| crystal | symmetry | case | theory | mean Ir 4f7/2 binding energy with a core hole [eV] | range of the Ir 4f7/2 binding energies over the sites [eV] |
|---|---|---|---|---|---|
| IrAl₂O₆ | P4₂/mnm, #136 | element: Ir | r2SCAN, with a core hole | 62.10 | 0.00 |